We ran HSE06 on Ni3CrO4(SO4)2 in P-1 and found that its computed electronic band gap is 3.30 eV.
We ran r²SCAN on NiIr3 in I4/mmm and found that its bulk modulus B$_0$ is 330 GPa.
We ran r²SCAN on strontium nickel ruthenium oxide (Sr2NiRuO6) in P4/mbm and found that its enthalpy of formation is -2.00 eV atom⁻¹.
We ran HSEsol on Ba$_{24}$AuIn$_{16}$P$_{31}$ in P1, no. 1 and found that its average volume per atom is 29.3 Å3/atom.
When Ca$_3$VO$_4$ in R$\bar{3}$m, no. 166 is calculated with r²SCAN+U, the bulk modulus B$_0$ is 132 GPa.
We ran RPBE on Pt$_2$GaSi in P2$_1$/m, no. 11 (slab: large) (remark: −0.09 eV on another face) and found that its RPBE-calculated ΔE$_{ads}$(H) − ΔE$_{ads}$(CO) is 0.25 eV.
We ran PBEsol on the AlTiCS$_2$(010) surface in Cmcm, no. 63 and found that its E$_{vac}$ − E$_F$ is 5.95 eV.
When LaIr$_3$B in P$\bar{6}$m2, no. 187 is calculated with PBEsol, the total magnetic moment per atom is 0.00 μB/atom.
When ZnInGaP4H4 in I-4 is calculated with derived from a search for surface states (r²SCAN), the fraction of the bulk semilocal band gap retained at the surface is 96 %.
When La$_{12}$OCl$_{34}$ in Pm, no. 6 is calculated with HSE06, the computed electronic band gap is 5.57 eV.
When KNaB$_2$Te$_2$O$_{10}$ in Pna2$_1$, no. 33 is calculated with DD-r²SCANH with spin-orbit coupling, the computed electronic band gap is 6.12 eV.
We ran r²SCAN+rVV10 on AlSb and found that its density is 4.23 g cm⁻³, its E$_{hull}$ (compound itself excluded from the hull) is -234 meV/atom and its atomization energy per atom is 3.50 eV atom⁻¹. In the lab, it shows a density of 4.3 g/cm³ and a cohesive energy of 160 kcal/mol.
When Ga3CrO6 in P21/m is calculated with r²SCAN+U, the density is 5.63 g cm⁻³ and the E$_{hull}$ (compound itself excluded from the hull) is -1 meV/atom.
When Ba$_2$GeSiN$_4$ in Cmc2$_1$, no. 36 is calculated with HSE06, the computed electronic band gap is 2.44 eV.
We ran the study of doping limits (r²SCAN, against HSE06's band edges) on Hg$_2$Al$_2$S$_5$ in C2, no. 5 and found that its E$_{CBM}$ − E$_{pin}$ for n-type doping is 0.35 eV.
When the (31-3) surface of Pd5Sb3 in C2/c is calculated with r²SCAN, the surface energy σ is 0.65 J m⁻².